Within transition-state theory on r2SCAN+rVV10, the reaction O-H* + SiH3(NSi2H6) → O-SiH3* + disilazane on amorphous SiO₂ surface bearing 4.1 OH groups per nm² (1.45 nm² surface unit cell, gas-phase pressure of 10 Pa) (remark: this method missed its lab check on sticking probabilities; one patch of a glass that a learned potential made; the slab has a lower form) is found to have a log10 of the net rate per site in s⁻¹ at 150 °C, ignoring competing reactions of -1.3, a log10 of the net rate per site in s⁻¹ at 250 °C, ignoring competing reactions of -1.5, a log10 of the net rate per site in s⁻¹ at 350 °C, ignoring competing reactions of -1.6 and a log10 of the net rate per site in s⁻¹ at 450 °C, ignoring competing reactions of -1.7.